First-principles data

## Te4 Ti5 (101) (space group I4/m), slab thickness = 13.8 Å
DFT (LDA) results
remark: doubtful: it includes the strain energy of another functional's geometry
surface energy: 1.4 J/m²

## perovskite InCrO$_{3}$ (100), slab thickness = 10.7 Å
DFT-HSE06 results
remark: not the ground state
magnetic moment: 0.6 μB per atom

## Ag1 In8 (100) (space group I4/mmm), slab thickness = 19.6 Å
DFT-r2SCAN results
surface energy: 0.4 J/m²

## As2 Mg1 (space group Pna2$_{1}$)
DFT-r2SCAN results
electron effective mass: 0.47 electron masses